Simulation summary

Formula, Symmetry, Method, E_form [eV/atom]
ZnRh₂SnO₆, Cm, r²SCAN+rVV10, -1.36
BaLaMnF₇, P-1, r²SCAN+U, -3.95
Nb₂Fe, Cmcm, DFT-r2SCAN, 0.08
U₃N₅, R-3m, DFT-r2SCAN, -1.61